At the r2SCAN with HSE06 band edges level, promethium on the indium site (Pm_In) in c-In2O3 (site 24d at 0.28 0 0.25, in the growth that favours it most) (remark: further charges may be stable) shows a ΔHf (EF = E_VBM + Eg/2) of 0.72 eV.
At the r2SCAN with HSE06 band edges level, antimony on the germanium site (Sb_Ge) in rutile GeO2 in P4_2/mnm, #136 (in the growth that favours it most) (remark: further charges may be stable) shows a ΔHf (EF = E_VBM + Eg/2) of -0.08 eV.
At the r2SCAN with HSE06 band edges level, niobium on the hafnium site (Nb_Hf) in Bi2CaHfO6 in R3, #146 (in the growth that favours it most) shows a ΔHf (EF = E_VBM + Eg/2) of -0.17 eV.
According to r2SCAN with HSE06 band edges, Cl on O's site in thortveitite (Sc2Si2O7) in C2/m (site 2c at 0 0 0.5, in the growth that favours it most) has a ΔHf (EF = E_VBM + Eg/2) of 1.17 eV.
At the r2SCAN with HSE06 band edges level, magnesium on the scandium site (Mg_Sc) in O6ScY3 in Cmc2_1, #36 (in the growth that favours it most) shows a ΔHf (EF = E_VBM + Eg/2) of -0.39 eV.
At the r2SCAN+rVV10 with HSE06 band edges level, gallium on the germanium site (Ga_Ge) in Ge8SeTe7 in R3m, #160 (site 9b at 0.16 0.84 0.83, in the growth that favours it most) shows a ΔHf (EF = E_VBM + Eg/2) of 0.56 eV.
According to r2SCAN with HSE06 band edges, Cl on O's site in Ba2Bi2O5 in P21/c (site 2a at 0 0 0, in the growth that favours it most) has a ΔHf (EF = E_VBM + Eg/2) of 1.09 eV.
At the r2SCAN with HSE06 band edges level, niobium on the tungsten site (Nb_W) in monoclinic O3W in P2_1/c, #14 (site 4e at 0.47 0.53 0.72, in the growth that favours it most) shows a ΔHf (EF = E_VBM + Eg/2) of 1.20 eV.
According to r2SCAN with HSE06 band edges, fluorine on the oxygen site (F_O) in GaInO4Zn in R3m, #160 (site 3a at 0 0 0.36, in the growth that favours it most) (remark: further charges may be stable) has a ΔHf (EF = E_VBM + Eg/2) of -1.25 eV.
At the r2SCAN+rVV10 with HSE06 band edges level, a cadmium self-interstitial (Cd_i) in Cd3MgSe4 in P-43m, #215 (in the growth that favours it most) (remark: further charges may be stable) shows a ΔHf (EF = E_VBM + Eg/2) of 0.44 eV.
According to r2SCAN with HSE06 band edges, aluminum on the germanium site (Al_Ge) in orthoenstatite-type GeMgO3 (site 8c at 0.19 0.03 0.84, in the growth that favours it most) has a ΔHf (EF = E_VBM + Eg/2) of 1.13 eV.
At the r2SCAN with HSE06 band edges level, cobalt on the tantalum site (Co_Ta) in InO6Sr2Ta in C2/m, #12 (in the growth that favours it most) shows a ΔHf (EF = E_VBM + Eg/2) of 0.37 eV.
At the r2SCAN with HSE06 band edges level, Co on Nb's site in AgNb3O8 in Ibam (site 8j at 0.24 0.23 0, in equilibrium with the phases into which the crystal would decompose) (remark: further charges may be stable) shows a ΔHf (EF = E_VBM + Eg/2) of 1.68 eV.
According to r2SCAN with HSE06 band edges, niobium on the titanium site (Nb_Ti) in tetragonal O3SrTi in I4/mcm, #140 (in the growth that favours it most) (remark: further charges may be stable; By its imaginary polar vibration the perfect crystal would distort at 0 K, and these numbers are for the undistorted form) has a ΔHf (EF = E_VBM + Eg/2) of -1.56 eV.
According to r2SCAN with HSE06 band edges, O on F's site in Sr3B6O11F2 in P21 (site 2a at 0.34 0.44 0.9, in the growth that favours it most) has a ΔHf (EF = E_VBM + Eg/2) of 0.25 eV.
At the r2SCAN with HSE06 band edges level, Gd on Si's site in diamond cubic Si in Fd-3m (in the growth that favours it most) shows a ΔHf (EF = E_VBM + Eg/2) of 4.36 eV.
At the r2SCAN with HSE06 band edges level, an oxygen self-interstitial (O_i) in O6Sc3Y in Ia-3, #206 (in the growth that favours it most) shows a ΔHf (EF = E_VBM + Eg/2) of 0.65 eV.
According to r2SCAN with HSE06 band edges, O vacancy in MgNb2O6 in Pbcn (site 8d at 0.08 0.12 0.59, in the growth that favours it most) (remark: further charges may be stable) has a ΔHf (EF = E_VBM + Eg/2) of -0.33 eV.
According to r2SCAN with HSE06 band edges, a nitrogen antisite on the carbon site (N_C) in Al5C3N in P6_3/mmc, #194 (site 4f at 1/3 2/3 0.14, in the growth that favours it most) (remark: further charges may be stable) has a ΔHf (EF = E_VBM + Eg/2) of -0.37 eV.
At the r2SCAN with HSE06 band edges level, silicon on the aluminum site (Si_Al) in alpha-AlAsO4 (in the growth that favours it most) shows a ΔHf (EF = E_VBM + Eg/2) of 0.44 eV.
According to r2SCAN with HSE06 band edges, interstitial Zr in cubic BaZrO3 in Pm-3m (in the growth that favours it most) has a ΔHf (EF = E_VBM + Eg/2) of 0.25 eV.
According to r2SCAN with HSE06 band edges, aluminum on the titanium site (Al_Ti) in Lu2O11Ti4 in C2/c, #15 (site 8f at 0.03 0.48 0.4, in the growth that favours it most) has a ΔHf (EF = E_VBM + Eg/2) of 0.76 eV.
At the r2SCAN with HSE06 band edges level, terbium on the barium site (Tb_Ba) in orthorhombic perovskite BaO3Ti (in the growth that favours it most) (remark: further charges may be stable; By its imaginary polar vibration the perfect crystal would distort at 0 K, and these numbers are for the undistorted form) shows a ΔHf (EF = E_VBM + Eg/2) of -1.05 eV.
According to r2SCAN with HSE06 band edges, chlorine on the oxygen site (Cl_O) in O3PbRb2 in Pnma, #62 (site 4c at 0.34 0.25 0.39, in the growth that favours it most) (remark: further charges may be stable) has a ΔHf (EF = E_VBM + Eg/2) of 0.98 eV.
According to r2SCAN with HSE06 band edges, potassium on the barium site (K_Ba) in Ba2N8Si5 in Pmn2_1, #31 (site 2a at 0 0.14 0.37, in the growth that favours it most) (remark: further charges may be stable) has a ΔHf (EF = E_VBM + Eg/2) of 0.14 eV.
According to r2SCAN+rVV10 with HSE06 band edges, nitrogen on the oxygen site (N_O) in IOTm in P4/nmm, #129 (in the growth that favours it most) has a ΔHf (EF = E_VBM + Eg/2) of 0.53 eV.
At the r2SCAN with HSE06 band edges level, an oxygen self-interstitial (O_i) in beta-O7Si2Y2 (in the growth that favours it most) (remark: further charges may be stable) shows a ΔHf (EF = E_VBM + Eg/2) of 1.36 eV.
At the r2SCAN with HSE06 band edges level, magnesium on the copper site (Mg_Cu) in CuNb3O8 in P2_1/c, #14 (in the growth that favours it most) (remark: further charges may be stable) shows a ΔHf (EF = E_VBM + Eg/2) of 0.46 eV.
At the r2SCAN with HSE06 band edges level, niobium on the zirconium site (Nb_Zr) in Ca3HfN6Zr2 in C2/m, #12 (in the growth that favours it most) (remark: further charges may be stable) shows a ΔHf (EF = E_VBM + Eg/2) of -0.72 eV.
According to r2SCAN with HSE06 band edges, iron on the tellurium site (Fe_Te) in gamma-O2Te in P2_12_12_1, #19 (in the growth that favours it most) has a ΔHf (EF = E_VBM + Eg/2) of 1.24 eV.
According to r2SCAN+rVV10 with HSE06 band edges, a gallium self-interstitial (Ga_i) in chalcopyrite AgGaSe2 (in the growth that favours it most) (remark: further charges may be stable) has a ΔHf (EF = E_VBM + Eg/2) of 2.11 eV.
According to r2SCAN+rVV10 with HSE06 band edges, a selenium antisite on the germanium site (Se_Ge) in Ge4Se3Te in R3m, #160 (site 9b at 0.16 0.84 0.33, in the growth that favours it most) (remark: further charges may be stable) has a ΔHf (EF = E_VBM + Eg/2) of 1.24 eV.